[DFT-r2SCAN] Cs3Ti8O16 (C2/m) (remark: the magnetic order is undecided): maximum local magnetic moment = 0.40 Bohr magnetons, net magnetization = 0.00 T, magnitude of the spin polarization at the Fermi level = 0.00 %, magnetic energy difference ΔE = E_other − E_FM (lowest-energy other order) = 0.0 meV per magnetic atom
[HSEsol] Al2SeS (R3m, No. 160): computed smallest valence-to-conduction band separation at the same k-point = 3.18 eV, computed electronic band gap E_g with SOC included = 2.11 eV, theoretical density = 2.87 g cm⁻³, formation energy with respect to competing phases = 46 meV atom⁻¹
[r2SCAN+U+rVV10] CuReO4 (Cmcm), (001) surface: specific surface energy = 0.4 J m-2
[DFT-r2SCAN] Na2CaMn2V2SiO12 (I41/acd, No. 142): maximum local magnetic moment = 3.24 Bohr magnetons, net magnetization = 0.00 T, magnetic energy difference ΔE = E_other − E_FM (lowest-energy other order) = -6 meV per magnetic atom
[r2SCANh] CsCl-type RuSi: theoretical density = 8.77 g cm⁻³, formation energy with respect to competing phases = 12 meV atom⁻¹; vs measured: density 8.5 g/cm³ (β, B2)
[r2SCAN+rVV10] CaInN (Cmcm): shear modulus of elasticity = 63 GPa, Young modulus = 151 GPa
[RPBE] (110)-oriented Co21Al2B6 surface (Fm-3m, No. 225): specific surface energy = 2.3 J m-2
[DFT-r2SCAN] CaCu4Al (Cmmm): volume = 15 Å3/atom
[DFT-r2SCAN] Ta4PtZn2 (P6/mmm, No. 191), neutral Zn vacancy: vacancy-induced change in total magnetic moment = 0.00 Bohr magnetons
[DFT-HSE06] Li3YN2 (Ia-3): volume = 12 Å3/atom
[DFT-r2SCAN] HfSiAs (P4/nmm, No. 129): theoretical density = 8.82 g cm⁻³, formation energy with respect to competing phases = 21 meV atom⁻¹, cohesive energy E_c = 5.38 eV atom⁻¹, Fermi-level density of states = 0.30 per eV per atom
[DFT-r2SCAN] La2Ni3PdSb4 (P4/nmm), neutral Ni vacancy, Ni-rich: formation energy = 0.2 eV
[DFT-r2SCAN] Rh2Ir2Si3As (P21/c, No. 14): formation energy per atom = -0.7 eV atom⁻¹
[DFT-r2SCAN] Sr2PbSnTe4 (R-3m, No. 166): computed energy band gap = 1.7 eV
[DFT-HSE06] La2ScAlO6 (R-3, No. 148): computed energy band gap = 6.0 eV
[DFT-r2SCAN] NaHf2V2Ge2O (P4/nmm), (001) surface: specific surface energy = 0.5 J m-2
[BEEF-vdW] MoAlSi (Fdd2, No. 43): formation energy per atom = -0.4 eV atom⁻¹
[DFT-r2SCAN] CaScAl (I4/mmm) (remark: the magnetic order is undecided): maximum local magnetic moment = 0.31 Bohr magnetons, net magnetization = 0.00 T, magnitude of the spin polarization at the Fermi level = 0.00 %, magnetic energy difference ΔE = E_other − E_FM (lowest-energy other order) = 0.0 meV per magnetic atom
[DFT-r2SCAN] (131)-oriented CsCuAu4 surface (Cmmm, No. 65) (remark: perhaps lowered by a distortion): specific surface energy = 0.5 J m-2
[DFT-r2SCAN] YHf2VO8 (I-42m): formation energy per atom = -3.5 eV atom⁻¹
[DFT-r2SCAN] Co3BeSi2 (P212121, No. 19): formation energy per atom = -0.4 eV atom⁻¹
[DFT-r2SCAN] La4O5Te (I-4m2, No. 119): theoretical density = 6.18 g cm⁻³, formation energy with respect to competing phases = 67 meV atom⁻¹, cohesive energy E_c = 6.64 eV atom⁻¹
[r2SCAN+rVV10] HgCdBe3Se5 (P21): donor level depth E_C − E_D (hydrogenic model) = 31.7 meV, donor Bohr radius = 21.8 Å, static dielectric constant for point-charge screening = 10.5
[r2SCAN+rVV10] (0001)-oriented YInSe2 surface (R-3m, No. 166): specific surface energy = 0.2 J m-2